According to DFT (r2SCAN), SrAu3In3 (space group #59) has a mean on-site force constant Φii of Sr of 43 N/m, a mean on-site force constant Φii of Au of 78 N/m and a mean on-site force constant Φii of In of 84 N/m.

According to DFT (r2SCAN), Pd2NbAl (space group P4/mmm) has a mean on-site force constant Φii of Pd of 130 N/m, a mean on-site force constant Φii of Nb of 140 N/m and a mean on-site force constant Φii of Al of 138 N/m.

At the DFT (r2SCAN) level, Y6N5 (space group #12) shows a mean on-site force constant Φii of Y of 186 N/m and a mean on-site force constant Φii of N of 131 N/m.

According to r2SCAN+rVV10, MgMnGa4Se8 (space group #81) has a mean on-site force constant Φii of Mg of 100 N/m, a mean on-site force constant Φii of Mn of 102 N/m, a mean on-site force constant Φii of Ga of 159 N/m and a mean on-site force constant Φii of Se of 130 N/m.

At the DFT (r2SCAN) level, SrGa2P2 (space group #166) shows a mean on-site force constant Φii of Sr of 86 N/m, a mean on-site force constant Φii of Ga of 130 N/m and a mean on-site force constant Φii of P of 141 N/m.

According to DFT (r2SCAN), tribarium diarsenate (Ba3(AsO4)2) (space group #166) has a mean on-site force constant Φii of Ba of 94 N/m, a mean on-site force constant Φii of As of 789 N/m and a mean on-site force constant Φii of O of 229 N/m.

At the DFT (r2SCAN) level, NaGdGeO4 (space group #62) shows a mean on-site force constant Φii of Na of 57 N/m, a mean on-site force constant Φii of Gd of 227 N/m, a mean on-site force constant Φii of Ge of 586 N/m and a mean on-site force constant Φii of O of 221 N/m.

According to DFT (r2SCAN), GaRuF6 (space group #148) has a mean on-site force constant Φii of Ga of 334 N/m, a mean on-site force constant Φii of Ru of 528 N/m and a mean on-site force constant Φii of F of 147 N/m.

According to DFT (r2SCAN), Ag6SiF12 (space group #148) has a mean on-site force constant Φii of Ag of 99 N/m, a mean on-site force constant Φii of Si of 552 N/m and a mean on-site force constant Φii of F of 107 N/m.

According to DFT (r2SCAN), RbGa3 (space group I-4m2) has a mean on-site force constant Φii of Rb of 31 N/m and a mean on-site force constant Φii of Ga of 95 N/m.

According to r2SCAN+U+rVV10, Co3MnO8 (space group #166) has a mean on-site force constant Φii of Co of 528 N/m, a mean on-site force constant Φii of Mn of 444 N/m and a mean on-site force constant Φii of O of 255 N/m.

At the DFT (r2SCAN) level, BaMgO2 (space group #152) shows a mean on-site force constant Φii of Ba of 106 N/m, a mean on-site force constant Φii of Mg of 229 N/m and a mean on-site force constant Φii of O of 145 N/m.

At the DFT (r2SCAN) level, half-Heusler LuNiSb shows a mean on-site force constant Φii of Lu of 152 N/m, a mean on-site force constant Φii of Ni of 108 N/m and a mean on-site force constant Φii of Sb of 155 N/m.

According to DFT (r2SCAN), apatite-type Ba10(PO4)6S has a mean on-site force constant Φii of Ba of 101 N/m, a mean on-site force constant Φii of P of 984 N/m, a mean on-site force constant Φii of O of 299 N/m and a mean on-site force constant Φii of S of 76 N/m.

At the DFT (r2SCAN) level, cerium(III) nitride (CeN) (space group #225) shows a mean on-site force constant Φii of Ce of 165 N/m and a mean on-site force constant Φii of N of 70 N/m.

According to DFT (r2SCAN), SrAg(SeO3)2 (space group C2/c) has a mean on-site force constant Φii of Ag of 200 N/m, a mean on-site force constant Φii of Sr of 90 N/m, a mean on-site force constant Φii of Se of 547 N/m and a mean on-site force constant Φii of O of 215 N/m.

According to r2SCAN+rVV10, BiCO3 (space group R-3m) has a mean on-site force constant Φii of Bi of 121 N/m, a mean on-site force constant Φii of C of 900 N/m and a mean on-site force constant Φii of O of 384 N/m.

At the r2SCAN+U level, iron(II) diphosphate (Fe2P2O7) (space group #14) shows a mean on-site force constant Φii of Fe of 155 N/m, a mean on-site force constant Φii of P of 1001 N/m and a mean on-site force constant Φii of O of 360 N/m.

At the DFT (r2SCAN) level, EuB2O4 (space group Pbcn) shows a mean on-site force constant Φii of Eu of 108 N/m, a mean on-site force constant Φii of B of 640 N/m and a mean on-site force constant Φii of O of 388 N/m.

At the DFT (r2SCAN) level, tin(II) tungstate (SnWO4) (space group #198) shows a mean on-site force constant Φii of Sn of 130 N/m, a mean on-site force constant Φii of W of 1050 N/m and a mean on-site force constant Φii of O of 259 N/m.

At the DFT (r2SCAN) level, K3PuO4(OH)2·2H2O (space group #14) shows a mean on-site force constant Φii of K of 43 N/m, a mean on-site force constant Φii of Pu of 909 N/m, a mean on-site force constant Φii of O of 301 N/m and a mean on-site force constant Φii of H of 245 N/m.

According to DFT (r2SCAN), Nb4O5 (space group #137) has a mean on-site force constant Φii of Nb of 343 N/m and a mean on-site force constant Φii of O of 213 N/m.

According to DFT (r2SCAN), CuAuSe2S2 (space group P21/m) has a mean on-site force constant Φii of Cu of 64 N/m, a mean on-site force constant Φii of Au of 197 N/m, a mean on-site force constant Φii of Se of 143 N/m and a mean on-site force constant Φii of S of 139 N/m.

According to DFT (r2SCAN), BaSc2Si3O10 (space group P21/m) has a mean on-site force constant Φii of Ba of 103 N/m, a mean on-site force constant Φii of Sc of 251 N/m, a mean on-site force constant Φii of Si of 738 N/m and a mean on-site force constant Φii of O of 309 N/m.